## W2Mo2SeTe7 [P3m1], +2% biaxial strain in the (0001) plane
rev-vdW-DF2 results
lattice strain perpendicular to the (0001) planes: -0.974 %

## rhombohedral ordered Sn₀.₃₇₅Si₀.₁₂₅Ge₀.₅ [R3], +1% biaxial strain parallel to (0001)
r²SCAN results
lattice strain perpendicular to the (0001) planes: -0.673 %

## rhombohedral CrNbCSi [R3m], -2% biaxial strain parallel to (0001)
PBEsol results
lattice strain perpendicular to the (0001) planes: 1.722 %

## alpha-Ga₂O₃, -1.5% biaxial strain parallel to (0001)
PBEsol results
lattice strain perpendicular to the (0001) planes: 1.234 %

## CdCl2 [R-3m], -1% biaxial strain in the (0001) plane
PBE+D3(BJ) results
lattice strain perpendicular to the (0001) planes: 0.973 %

## ScInYN3 [P-3m1], +0.75% biaxial strain in the (0001) plane
PBE results
lattice strain perpendicular to the (0001) planes: -0.373 %

## rhombohedral lithium bismuth niobium oxide Li₂BiNbO₆ [R3̄], -1% biaxial strain parallel to (0001)
PBE results
lattice strain perpendicular to the (0001) planes: 0.854 %

## rhombohedral ordered Ge₀.₅Si₅.₅C [R3m], +2.4% biaxial strain parallel to (0001)
PBEsol results
lattice strain perpendicular to the (0001) planes: -1.027 %

## hexagonal intermetallic BaZrNi₁₀ [P6/mmm], +2% biaxial strain parallel to (0001)
PBE results
lattice strain perpendicular to the (0001) planes: -1.331 %

## PdCoO₂ delafossite, +1% biaxial strain parallel to (0001)
LDA results
lattice strain perpendicular to the (0001) planes: -0.565 %

## hexagonal ordered AlSe₀.₅S₀.₅ [P6̄m2], -0.8% biaxial strain parallel to (0001)
PBE+D3(BJ) results
lattice strain perpendicular to the (0001) planes: 0.417 %

## hexagonal tantalum tungsten molybdenum sulfide TaW₂MoS₈ [P6̄m2], -0.5% biaxial strain parallel to (0001)
PBE+D3(BJ) results
lattice strain perpendicular to the (0001) planes: 0.144 %

## rhombohedral InSbNi₂O₆ [R3], -1% biaxial strain parallel to (0001)
PBEsol results
lattice strain perpendicular to the (0001) planes: 1.156 %

## hexagonal ZrSiC₂ [P6₃mc], +1.2% biaxial strain parallel to (0001)
PBEsol results
lattice strain perpendicular to the (0001) planes: -0.662 %

## Nb6Zn7 [R-3m], -4.5% biaxial strain in the (0001) plane
LDA results
lattice strain perpendicular to the (0001) planes: 3.640 %

## FeNiHf2O6 [R3], +3% biaxial strain in the (0001) plane
PBEsol results
lattice strain perpendicular to the (0001) planes: -2.944 %

## hexagonal niobium tungsten telluride NbWTe₄ [P6̄m2], -2% biaxial strain parallel to (0001)
rev-vdW-DF2 results
lattice strain perpendicular to the (0001) planes: 1.520 %

## Ga3Al3N3As2P [P31m], -2.4% biaxial strain in the (0001) plane
PBEsol results
lattice strain perpendicular to the (0001) planes: 1.285 %

## Ru2Cu5Al5 [R3], -1% biaxial strain in the (0001) plane
PBE results
lattice strain perpendicular to the (0001) planes: 0.745 %

## trigonal Al₃PAsSb [P3m1], -1.5% biaxial strain parallel to (0001)
r²SCAN results
lattice strain perpendicular to the (0001) planes: 0.746 %

## rhombohedral Sb, -0.5% biaxial strain parallel to (0001)
PBEsol results
lattice strain perpendicular to the (0001) planes: 0.523 %

## trigonal Al₃P₂As [P3m1], -2.4% biaxial strain parallel to (0001)
PBEsol results
lattice strain perpendicular to the (0001) planes: 1.382 %

## 51R-SiC, +1% biaxial strain parallel to (0001)
PBEsol results
lattice strain perpendicular to the (0001) planes: -0.209 %

## rhombohedral K₄ZnCSe [R3m], -2% biaxial strain parallel to (0001)
PBE results
lattice strain perpendicular to the (0001) planes: 0.794 %

## 1T-HfS₂, +2% biaxial strain parallel to (0001)
PBE+D3(BJ) results
lattice strain perpendicular to the (0001) planes: -0.807 %

## trigonal ordered W₀.₅Mo₀.₅S₁.₇₅Se₀.₂₅ [P3m1], -1% biaxial strain parallel to (0001)
PBE+D3(BJ) results
lattice strain perpendicular to the (0001) planes: 0.349 %

## hexagonal intermetallic NaMg₁₄V [P6̄m2], +1.6% biaxial strain parallel to (0001)
PBEsol results
lattice strain perpendicular to the (0001) planes: -0.787 %

## rhombohedral MoSTe [R3m], -3% biaxial strain parallel to (0001)
PBE+D3(BJ) results
lattice strain perpendicular to the (0001) planes: 1.951 %

## NiAs-type NiTe, -1.5% biaxial strain parallel to (0001)
PBEsol results
lattice strain perpendicular to the (0001) planes: 1.502 %

## ScNbPS2 [R3m], -0.5% biaxial strain in the (0001) plane
PBE+D3(BJ) results
lattice strain perpendicular to the (0001) planes: 0.309 %

## rhombohedral tungsten rhodium carbide W₂Rh₂C [R3̄m], -0.75% biaxial strain parallel to (0001)
PBEsol results
lattice strain perpendicular to the (0001) planes: 0.604 %

## rhombohedral praseodymium titanium oxide PrTiO₃ [R3̄c], +1% biaxial strain parallel to (0001)
PBE results
lattice strain perpendicular to the (0001) planes: -0.899 %